SiMe3(OMe) adsorbed on amorphous SiO2 with 4.1 Si-CH3 per nm² (coverage 0.69 per nm², intact) was studied in HSE06-D3//r²SCAN+rVV10 (remark: not checked against measurements; one small patch, and a learned potential made the glass), where its adsorption energy E_ads (negative = exothermic) equals -0.68 eV.
thiophene adsorbed on Si(100)-(2×1), with one OH and one H on each dimer, and every OH on the same side of the row (coverage 0.85 per nm², intact) was studied in ωB97M-V//r²SCAN+rVV10 (remark: not checked against measurements), where its adsorption energy E_ads (negative = exothermic) equals -0.49 eV.